Calculated properties

Ta2NbN3 in No. 26 was studied in PET-OMat-S (machine-learned potential), where its lowest optical phonon at the zone centre (negative if imaginary) equals 107.5 cm⁻¹.

zirconium tetrachloride (ZrCl4) in No. 13 ((010) plane strained biaxially by +2.4%, remaining dimensions unchanged) was studied in PBE+D3(BJ), where its lowest optical phonon at the zone centre (negative if imaginary) equals 34.99 cm⁻¹, its mean electronic relative permittivity equals 3.220 and its long-wavelength refractive index (mean over directions) equals 1.794.